Computed values

formula & space group & functional & result \\
\hline
rhombohedral Ir$_2$AuSi$_4$ (iridium gold silicide) & R$\bar{3}$m & r2SCAN & ΔH$_f$ -0.38 eV atom⁻¹ \\
rhombohedral SrBi$_2$HfO$_6$ (strontium bismuth hafnium oxide) & R3 & r2SCAN & energy spacing of the two uppermost valence bands 0.25 eV \\
triclinic CdAl$_2$SeS$_3$ & P1 & r2SCAN & principal EFG component V$_{zz}$ at the Cd site 4.48 ×10²¹ V/m²; asymmetry parameter η of the Cd EFG tensor 0.35; principal EFG component V$_{zz}$ at the Se site -13.2 ×10²¹ V/m²; asymmetry parameter η of the Se EFG tensor 0.36 \\
orthorhombic TaNbNi$_2$B$_2$ (tantalum niobium nickel boride) & Amm2 & r2SCAN & single-crystal elastic constant C11 460 GPa; single-crystal elastic constant C12 208 GPa; single-crystal elastic constant C13 134 GPa; single-crystal elastic constant C22 405 GPa; single-crystal elastic constant C23 166 GPa; single-crystal elastic constant C33 493 GPa \\